We ran DFT-LDA on V4S5Te3 [P3m1] (remark: doubtful: it includes the strain energy of another functional's geometry) and found that its E_f is -0.73 eV per atom.

When rhombohedral Ti2ZrMo2 [R-3m, #166] is calculated with DFT (PBEsol), the E_f is -0.07 eV per atom.

We ran RPA@r2SCAN on ZrGe [P63/mmc] and found that its E_f is -0.61 eV per atom.

We ran DFT (r2SCAN) on trigonal V6N [P-31m, #162] and found that its E_f is -0.32 eV per atom.

We ran DFT (r2SCAN) on Au7Cu [Fm-3m] and found that its E_f is 0.00 eV per atom.

We ran DFT-LDA on cubic Li2BeSi [F-43m, #216] and found that its E_f is -0.22 eV per atom.

When triclinic TaS2IBr [P-1, #2] is calculated with r2SCAN+D3(BJ)-ATM, the E_f is -0.99 eV per atom.

We ran hybrid DFT (HSE06) on cubic Nb3CrC4 [Pm-3m, #221] and found that its E_f is -0.46 eV per atom.

We ran r2SCAN+rVV10 on tetragonal Y3InSc4Te4 [I4mm, #107] (remark: doubtful: it includes the strain energy of another functional's geometry) and found that its E_f is -0.85 eV per atom.

When SbRh3 [Pm-3m] is calculated with DFT (r2SCAN), the E_f is -0.27 eV per atom.

We ran DFT (r2SCAN) on rhombohedral Y2Rh3Si [R-3m, #166] and found that its E_f is -1.01 eV per atom.

When hexagonal YZn3Al2 [P6/mmm, #191] is calculated with PET-OMat-S (machine-learned potential), the E_f is -0.25 eV per atom.

When Al2N [R-3m] is calculated with rVV10, the E_f is -0.56 eV per atom.

We ran LAK on rhombohedral InGa4P3Sb2 [R3m, #160] (remark: doubtful: it includes the strain energy of another functional's geometry) and found that its E_f is -0.35 eV per atom.

When trigonal ZrSnSe2Te2 [P3m1, #156] is calculated with DFT-LDA, the E_f is -0.64 eV per atom.

When rhombohedral Pb2Zn5S5Te2 [R3m, #160] is calculated with DFT (r2SCAN), the E_f is -0.63 eV per atom.

We ran hybrid DFT (HSE06) on Pt3SSe2Te3 [P3m1] (remark: doubtful: it includes the strain energy of another functional's geometry) and found that its E_f is -0.38 eV per atom.

We ran PET-OMAD-S (machine-learned potential) on Cu6AuAl [P-6m2] and found that its E_f is -0.10 eV per atom.

When orthorhombic yttrium niobate (YNbO4) [Cmmm, #65] is calculated with DFT-LDA, the E_f is -3.46 eV per atom.

When InAl2P2Sb [P3m1] is calculated with OFR2, the E_f is -0.33 eV per atom.

We ran vdW-DF on ZrNbMoN3 [P-3m1] (remark: doubtful: it includes the strain energy of another functional's geometry) and found that its E_f is -1.16 eV per atom.

We ran vdW-DF3-opt2 on tetragonal YTaGe [P4/nmm, #129] and found that its E_f is -0.63 eV per atom.

We ran SCAN+rVV10 on tetragonal Rb2HgGeSe4 [I-42m, #121] and found that its E_f is -0.80 eV per atom.

When BeZn2CdTe4 [P-42m] is calculated with DFT (PBEsol), the E_f is -0.36 eV per atom.